DFT results

formula	space group	method	result
RbMgPO₄·6H₂O	#31	r2SCAN+rVV10	effective hole mass parallel to b 9.0 m₀; c-axis hole effective mass 42 m₀
RbBa₂MnCl₈	#2	r2SCAN+U+rVV10	hole effective mass at 2° from the b axis 1.6 m₀; hole mass 10° off [10−1] 27 m₀; hole mass 28° off [111] 29 m₀
LiHC₂O₂	#2	r2SCAN	effective mass of holes at 18° to the c-axis 2.8 m₀; hole mass 24° off [1−10] 5.2 m₀; hole mass 29° off [110] 17 m₀
dicesium manganese tetrachloride	#11	r2SCAN+U+rVV10	effective hole mass parallel to b 0.72 m₀